Computed values

r2SCAN+rVV10 predicts that HfTi2N2 (Immm) has a shear modulus μ of 144 GPa and a Young's modulus (Y) of 354 GPa.